Calculated properties

compound	space group	case	functional	remark	density of states within about 0.4 eV of the Fermi level [states/eV per atom]
tetragonal Ca5 Ge3	I4/mcm	neutral Ca-site vacancy (5-fold site), simulation box of 32 atoms	HSE06	doubtful: the average over energy may be far from the value at the Fermi level itself, and can even change the other way	0.401
MgZrPd2	P4/mmm	-	r2SCAN-L	-	0.751